Simulation summary

gaseous HfCl3(StBu)⁺, doublet, cation of: (tert-butanethiolato)trichlorohafnium; ωB97X-D3(BJ); ∠(Cl–Hf–S)_max: 109 deg